Computed values

When a single indium adatom on a bare InP(110) surface is calculated with transition-state theory on PBEsol with r2SCAN+rVV10's prefactor (remark: the same calculation in r2SCAN+rVV10 missed its lab check on barriers), the rate constant k_hop(25 °C) per path, second easiest direction is 410 s⁻¹, the rate constant k_hop(100 °C) per path, second easiest direction is 35000 s⁻¹, the rate constant k_hop(250 °C) per path, second easiest direction is 5.4e+06 s⁻¹ and the rate constant k_hop(400 °C) per path, second easiest direction is 8.8e+07 s⁻¹.
When the nearest metal to an H on metal at an O vacancy holding two H (charge +2) in amorphous InGaZnO4 (cooled at 3 K/ps) is calculated with LAK ΔSCF on r2SCAN geometries (remark: not checked against measurements; a learned potential made the glass; without the cell's charged background, about 0.2 eV higher per unit of positive charge; some sites include a lasting rearrangement of the glass), the Ga 2p BE shift vs. the defect-free film's Ga mean (average of 5 Ga sites) is 0.22 eV, the ΔE_B(Ga 2p) relative to the Ga average in the defect-free film (minimum of 5 Ga sites) is -0.04 eV and the E_b(Ga 2p, highest of 5 Ga sites) − E_b(Ga 2p, defect-free film mean) is 0.44 eV.